DFT results

* free-standing (101) slab of polar orthorhombic (Pca21) HfO2 with 4 cation layers, polar axis ∥ c, H2O adsorbed on both sides (3 per side per 36 Å² cell), the positive side losing 1 H⁺ per cell to the negative side: r²SCAN+rVV10 (remark: not checked against measurements) surface stress σs parallel to the 5.01 Å side of the cell (+ tensile, − compressive) -0.35 N/m, surface stress perpendicular to the 5.01 Å cell edge (tensile positive) -0.02 N/m, magnitude of the surface stress fxy (x along the 5.01 Å cell edge) 0.67 N/m